DFT results

When U₄CoPt₃Sn₂ [Amm2, No. 38] is calculated with r2SCAN+SOC (remark: doubtful), the net moment is 0.8 μB/atom. When the (10-10) face of Co₅Al [P-62m, No. 189] (14.9 Å film) is calculated with HSE06 (remark: doubtful: the cells may be in different spin or electronic states, so their differences needn't come from the stated change), the net moment is 1.5 μB/atom. When Hf2VS4Te2 [C2/m] is calculated with BEEF-vdW, the net moment is 0.2 μB/atom. We ran BEEF-vdW on CrFe₃Ir₄ [I4/mmm, No. 139] and found that its net moment is 0.6 μB/atom.